DFT results

[vdW-DF-C09] tetragonal SnGeSe4 [P-42c], neutral Se vacancy defect, relative to the pure elements, supercell of 24 atoms (remark: doubtful: it includes the strain energy of another functional's geometry): E_f = 1.19 eV
[MACE-MPA-0 (machine-learned potential)] AcPtI, neutral Ac vacancy defect in a sheet, relative to the pure elements, supercell of 24 atoms: E_f = 3.54 eV
[DFT (r2SCAN)] Cd6ZnS7 [I-4m2], neutral S vacancy (site 3 of 4), 28-atom cell, from the pure elements: E_f = 2.92 eV
[AM05] hexagonal La3IrPd2Sn3 [P-62m], neutral Pd-on-La antisite, relative to the pure elements, supercell of 27 atoms (remark: doubtful: it includes the strain energy of another functional's geometry): E_f = 2.93 eV
[DFT (PBEsol)] tetragonal LaRuCoB2 [I-4m2], neutral Co-on-Ru antisite, relative to the pure elements, supercell of 25 atoms: E_f = -0.05 eV
[DFT (PBEsol)] Au2Cu3InSn6 [Cm], neutral Sn vacancy (next to 4 Cu), 36-atom cell, from the pure elements (remark: doubtful): E_f = 0.44 eV
[DFT (r2SCAN)] Sb2STe2, neutral S vacancy defect (6-fold site) in a sheet, relative to the pure elements, supercell of 40 atoms (remark: doubtful: the cells may differ in a second way, such as a distortion that only some of them made, so their differences needn't come from the stated change): E_f = 1.28 eV
[DFT (r2SCAN)] Sn3Ge4Si5 [P1], neutral Si vacancy (next to 2 Ge, 1 Si and 1 Sn), 24-atom cell, from the pure elements: E_f = 1.94 eV